First-principles data

Formula & Symmetry & Case & Functional & Result \\
\hline
Mg-Au-Ag compound MgAuAg & I4mm, tetragonal & - & OFR2 & average DOS within approximately ±0.2 eV of the Fermi level 0.296 states/eV per atom; average electron speed at the Fermi level 11.66 10⁵ m/s \\
Hf-Ru-Rh compound Hf$_{6}$RuRh & I4/mmm, tetragonal & - & PBEsol & average DOS within approximately ±0.2 eV of the Fermi level 1.010 states/eV per atom; modulus of rigidity (Hill average) 60.60 GPa; aggregate Young's modulus Y (VRH) 158.9 GPa; elastic stiffness coefficient c$_{11}$ 220.3 GPa; elastic stiffness coefficient c$_{12}$ 109.6 GPa; elastic stiffness coefficient c$_{13}$ 105.9 GPa \\
V-Rh-Pt compound V$_{3}$Rh$_{2}$Pt & P4/mmm, tetragonal & - & MS-PBEl & average DOS within approximately ±0.2 eV of the Fermi level 0.951 states/eV per atom \\
strontium yttrium iron oxide (SrYFe$_{2}$O$_{5}$) & P4/mmm, tetragonal & - & r2SCAN & average DOS within approximately ±0.2 eV of the Fermi level 0.225 states/eV per atom; spin polarization near E$_{F}$ -59.75 %; maximum spin magnetic moment on a single atom 3.656 μ_B \\
titanium niobium platinum silicide (TiNbPtSi$_{3}$) & Amm2, orthorhombic & - & r2SCAN & average DOS within approximately ±0.2 eV of the Fermi level 0.411 states/eV per atom \\
TiIr2Ga & I4/mmm & -2% uniaxial strain along [001] & LDA & average DOS within approximately ±0.2 eV of the Fermi level 0.255 states/eV per atom; average electron speed at the Fermi level 6.871 10⁵ m/s \\
Ti2Rh & I4/mmm & at 10 GPa & r2SCAN+SOC & average DOS within approximately ±0.2 eV of the Fermi level 0.383 states/eV per atom; average electron speed at the Fermi level 4.907 10⁵ m/s \\
Au3GaTe4 & I-42m & - & r2SCAN+D3(BJ)-ATM & average DOS within approximately ±0.2 eV of the Fermi level 0.530 states/eV per atom \\
hafnium nickel silicide (HfNi$_{3}$Si$_{4}$) & Pm, monoclinic & (010) in-plane biaxial strain of -1.5% & r2SCAN-L & average DOS within approximately ±0.2 eV of the Fermi level 0.408 states/eV per atom; E$_{strain}$ 5.616 meV per atom; average in-plane stress (σ$_{xx}$ + σ$_{yy}$)/2 (tensile > 0) -3.897 GPa \\
BaPt2P & I41/amd & +4.5% biaxial strain in the (110) plane, other dimensions held & HSE06 & average DOS within approximately ±0.2 eV of the Fermi level 0.220 states/eV per atom; E$_{strain}$ 65.33 meV per atom; average in-plane stress (σ$_{xx}$ + σ$_{yy}$)/2 (tensile > 0) 7.972 GPa \\
Nb-Ni compound NbNi$_{2}$ & Immm, orthorhombic & +1.2% shear, axes [001] and [100] & PBEsol & average DOS within approximately ±0.2 eV of the Fermi level 0.730 states/eV per atom; average electron speed at the Fermi level 3.955 10⁵ m/s; E$_{strain}$ 0.299 meV per atom; tangential stress 0.609 GPa \\
Fe-Co-Cu compound FeCo$_{4}$Cu$_{3}$ & Pmmm, orthorhombic & (100) in-plane biaxial strain of +1% & r2SCAN-L & average DOS within approximately ±0.2 eV of the Fermi level 0.732 states/eV per atom; spin polarization near E$_{F}$ -57.77 %; maximum spin magnetic moment on a single atom 2.728 μ_B \\
Pu2Ir & P-62m & - & PBEsol & average DOS within approximately ±0.2 eV of the Fermi level 3.572 states/eV per atom; spin polarization near E$_{F}$ 84.89 %; maximum spin magnetic moment on a single atom 5.075 μ_B \\
Sn$_{2}$Cu$_{2}$PtCoZr$_{2}$ & P$\bar{4}$m2, tetragonal & - & PBEsol+SOC & average DOS within approximately ±0.2 eV of the Fermi level 0.301 states/eV per atom \\
Zr-Ta-Ag compound ZrTaAg$_{8}$ & C2/m, monoclinic & - & HSE06 & average DOS within approximately ±0.2 eV of the Fermi level 0.362 states/eV per atom \\
D022 Pd$_{3}$Ta & - & under an applied pressure of 10 GPa & r2SCAN-L & average DOS within approximately ±0.2 eV of the Fermi level 0.352 states/eV per atom; average electron speed at the Fermi level 5.393 10⁵ m/s \\
TaNbCo3Al3 & P4mm & -1% biaxial strain in the (001) plane & HSE06 & average DOS within approximately ±0.2 eV of the Fermi level 0.455 states/eV per atom \\
ScCu2Al3 & P6/mmm & on the lattice of YCu2Al3 & HSE06 & average DOS within approximately ±0.2 eV of the Fermi level 0.235 states/eV per atom \\
Zr-Ta-Cr compound Zr$_{2}$Ta$_{3}$Cr & R$\bar{3}$m, rhombohedral & +2.4% uniaxial deformation along [1$\bar{1}$00], cell otherwise fixed & rVV10 & average DOS within approximately ±0.2 eV of the Fermi level 1.527 states/eV per atom \\
Mo-Mn-Al compound MoMn$_{2}$Al$_{5}$ & I4/mmm, tetragonal & -4.5% strain applied along the [100] axis & LDA & average DOS within approximately ±0.2 eV of the Fermi level 0.631 states/eV per atom; spin polarization near E$_{F}$ -8.18 %; maximum spin magnetic moment on a single atom 2.103 μ_B \\
AlB$_{3}$N$_{3}$P & Amm2, orthorhombic & - & vdW-DF3-opt2 & average DOS within approximately ±0.2 eV of the Fermi level 0.172 states/eV per atom \\
yttrium cobalt silicide (YCo$_{2}$Si$_{2}$) & I4/mmm, tetragonal & under an applied pressure of 20 GPa & PBEsol & average DOS within approximately ±0.2 eV of the Fermi level 0.490 states/eV per atom \\
tantalum tungsten boride (Ta$_{3}$WB$_{3}$) & R3m, rhombohedral & under an applied pressure of 6 GPa & MGGAC & average DOS within approximately ±0.2 eV of the Fermi level 0.369 states/eV per atom \\
Sb$_{2}$Ga$_{2}$Se$_{3}$Te$_{3}$ & P2/m, monoclinic & - & optB88-vdW & average DOS within approximately ±0.2 eV of the Fermi level 0.352 states/eV per atom \\
Ta-W compound TaW$_{7}$ & P4/mmm, tetragonal & - & LDA (VWN) & average DOS within approximately ±0.2 eV of the Fermi level 0.371 states/eV per atom \\
Co-Ni-Cu compound Co$_{7}$Ni$_{2}$Cu & P3m1, trigonal & under an applied pressure of 8 GPa & r2SCAN & average DOS within approximately ±0.2 eV of the Fermi level 0.642 states/eV per atom; spin polarization near E$_{F}$ -60.64 %; maximum spin magnetic moment on a single atom 1.828 μ_B \\
MnAgCuCa$_{2}$O$_{2}$S$_{2}$ & I$\bar{4}$m2, tetragonal & - & PBEsol & average DOS within approximately ±0.2 eV of the Fermi level 0.373 states/eV per atom; spin polarization near E$_{F}$ -61.25 % \\
LaSb2 & Cmmm & - & r2SCAN-L & average DOS within approximately ±0.2 eV of the Fermi level 0.525 states/eV per atom \\
Ti-Rh-Pd compound Ti$_{6}$RhPd & Pm$\bar{3}$, cubic & - & HSE06 & average DOS within approximately ±0.2 eV of the Fermi level 1.015 states/eV per atom \\
HgZn4As3 & R-3m & - & PBEsol & average DOS within approximately ±0.2 eV of the Fermi level 0.271 states/eV per atom \\
CuPtNiGa & P4/nmm & on the lattice of PtAuNiGa & PBEsol+SOC & average DOS within approximately ±0.2 eV of the Fermi level 0.508 states/eV per atom \\
Ta-Zn compound TaZn$_{7}$ & Fm$\bar{3}$m, cubic & +3% uniaxial deformation along [111], cell otherwise fixed & SCAN & average DOS within approximately ±0.2 eV of the Fermi level 0.255 states/eV per atom \\